First-principles data

We ran MS-B86bl on Al_Si in Rh3Si (I4/mcm) (1 in every 8 substituted) (remark: doubtful: it includes the strain energy of another functional's geometry) and found that its energy of substitution is 0.25 eV.

We ran DFT (r2SCAN) on Li_Ga in YPt6Ga (P4/mmm) (1 in every 4 substituted) and found that its energy of substitution is 0.27 eV.

When La_Ca in CaGa4 (I4/mmm) (1 in every 9 substituted) is calculated with BEEF-vdW (remark: doubtful: it includes the strain energy of another functional's geometry), the energy of substitution is -0.80 eV.

We ran DFT-PBEsol on Li_Cu in LaCuZnGa2 (I-4m2) (1 in every 5 substituted) and found that its energy of substitution is 0.01 eV.

When Au_Li (4-fold site) in anticotunnite lithium oxide (1 in every 32 substituted) is calculated with DFT-PBEsol, the energy of substitution is 4.07 eV.

When Mo_Sb (site 2 of 2) in La8Sb5Te (I-4) (1 in every 10 substituted) is calculated with AM05 (remark: doubtful: it includes the strain energy of another functional's geometry), the energy of substitution is 4.48 eV.

When Mo substituting for W (site 3 of 3) in W5Al2C3 (R-3m) (1 in 20) is calculated with DFT (r2SCAN) (remark: doubtful: the cells may differ in a second way, such as a distortion that only some of them made, so their differences needn't come from the stated change), the energy of substitution is -0.88 eV.

When Cd substituting for In in LaNiIn (P31m) (1 in 9) is calculated with r2SCAN+SOC (remark: doubtful: it includes the strain energy of another functional's geometry), the energy of substitution is 0.55 eV.